First-principles data

* Pd6CdZn (P4/mmm): r²SCAN modulus of elasticity in shear 43 GPa, tensile modulus 119 GPa
* NiMnSbO6 (P42nm): r²SCAN net magnetization 0.44 μB per atom
* ThNH (Pnma): r2SCANh mean atomic volume 14.3 Å³/atom
* EuTiNb₂N₄ (#164): PBEsol, at 300 K with vibrations V(300 K) from PBEsol including phonons 11.15 Å³/atom